Ti2Hf3Nb2C7 (Imm2), at 20 GPa by PBEsol -> volume per atom 11 Å^3/atom
Pt2NI (P-4m2) by MACE-MPA-0 (machine-learned potential) -> formation enthalpy 0.5 eV/atom
In3As2Sb (Imm2), -1% uniaxial strain along [100] by MACE-MPA-0 (machine-learned potential) -> volume per atom 32 Å^3/atom
Ta2Si4C3Ge3 (P3m1) by LAK (remark: doubtful: it includes the strain energy of another functional's geometry) -> formation enthalpy 0.4 eV/atom
Si7C9 (Pmm2), at 0.5 GPa by LDA -> density of states within about 0.4 eV of the Fermi energy 0.064 states/eV per atom
Na2Li2OSe (R-3m) by PBEsol (remark: without LO-TO splitting) -> highest Γ-point phonon frequency 430 cm⁻¹
L12 FeNi3 (Pm-3m) by r2SCAN -> Debye characteristic temperature from elastic data 521.7 K [measured: FeNi3 (phase not stated): Debye temperature 400 K (calorimetric, approximate value, specific heat)]
Cu2InAlO4 (C2/m), (001) biaxial strain, ε = -0.5% by PBEsol -> lowest optical-branch frequency at the BZ center (negative for an imaginary mode) 104.8 cm⁻¹
Co2GeSi (P21), sheared by +1.5% between the [010] and [001] axes by PBEsol -> calculated bandgap 0.0 eV
AlBN2 (P-3m1), at 0.5 GPa by PBE+D3(BJ) -> CBM effective mass 0.81 m0
BaSrTi2O6 (Cm), +4.5% shear strain between [100] and [010] by HSE03 -> calculated bandgap 3.1 eV [measured: Ba0.5Sr0.5TiO3 (alloy, Pm-3m): optical gap 3.2 eV (film, spin-coated at 8000 rpm on Si, annealed at 850 C, Tauc plot from reflectance)]
CaSnMoO6 (P312) by PBEsol -> lattice parameter a 5.289 Å, unit cell dimension c 4.932 Å, calculated density 4.875 g/cm³, mean nearest-neighbour (NN) spacing 1.994 Å